First-principles data

We ran r2SCAN+D3(BJ) on the point defect B(Te) (6-fold site) in beta-arsenic tritelluride (site fraction 1/21) and found that its substitution energy is 2.53 eV.

When the point defect Sr(Bi)⁰ in Sr3Bi2Se6 in R-3m (relative to the pure elements, supercell of 33 atoms) is calculated with HSE06+D3(BJ) (remark: doubtful: it includes the strain energy of another functional's geometry), the energy of formation is -2.77 eV.